PBEsol predicts that Ta_Sn⁰ in ordered Ta3Sn0.5Ge0.5 (space group Pm-3) (32 atoms per supercell) has a mean outward displacement of first-shell atoms from the defect site of -0.029 Å and a largest atomic shift in the host crystal of 0.029 Å. PBEsol predicts that V_Zn⁰ in SnZnCdO4 (space group Imma) (28 atoms per supercell) has a total spin moment m_s of the cell of 1.999 μB and a largest atomic spin magnetic moment of 0.294 μB.